DFT results

When an O atom (bonded to 1 In, 1 Ga and 2 Zn; 2.73 Å from the defect) at interstitial H (charge -1; as H on metal; nearest metals Zn at 1.6 Å, Zn at 1.8 Å, In at 2.7 Å, In at 2.7 Å and Zn at 3.2 Å) in amorphous InGaZnO4 (a-InGaZnO4) is calculated with LAK on r²SCAN geometries (remark: such values missed their lab check; a learned potential made the glass; usually not the lowest form at this charge; includes a lasting rearrangement of the glass), the nuclear quadrupole coupling constant C_Q of ¹⁷O is 3.41 MHz.